Within transition-state theory on r2SCAN+rVV10, the reaction OH* + PhCOOH → C7H5O2* + H2O (PhCOOH = benzoic acid) on amorphous Al2O3 film surface with an areal OH density of 7.2/nm² (1.11 nm² cell, gas at 10 Pa) (remark: this method missed its lab check on sticking probabilities; a lower path may exist; an unconfirmed saddle; includes a surface proton's move; one patch of a glass that a learned potential made; other bonds change too; the slab has a lower form; with estimated vibrations) is found to have a log10 of the site-normalised net rate (s⁻¹) at 150 °C, parallel reactions not considered of 4.4, a log10 of the site-normalised net rate (s⁻¹) at 250 °C, parallel reactions not considered of 4.3, a log10 of the site-normalised net rate (s⁻¹) at 350 °C, parallel reactions not considered of 4.3 and a log10 of the site-normalised net rate (s⁻¹) at 450 °C, parallel reactions not considered of 4.2.

Within transition-state theory on rev-vdW-DF2//r2SCAN+rVV10, the reaction HfCp(NMe2)3 → C11H22HfN3* + H* (by C-H scission; HfCp(NMe2)3 = (cyclopentadienyl)tris(dimethylamido)hafnium) at a full inhibitor layer of acetylacetone (enol) (bound by Hacac → C5H7O2* + ½ H2; 2.5 per nm²), less one molecule per cell, on pristine Ru(0001) (1.57 nm² cell, gas at 10 Pa) (remark: not checked against measurements; assumes that the H is carried off; with estimated vibrations) is found to have a log10 of the site-normalised net rate (s⁻¹) at 150 °C, parallel reactions not considered of -1.7, a log10 of the site-normalised net rate (s⁻¹) at 250 °C, parallel reactions not considered of -2.7 and a log10 of the site-normalised net rate (s⁻¹) at 350 °C, parallel reactions not considered of -3.3.